First-principles data

Task: estimate the PBE result for monoclinic BiRbGeS$_{4}$ (space group P2$_{1}$/c).
Answer: formation energy from the elements -0.64 eV/atom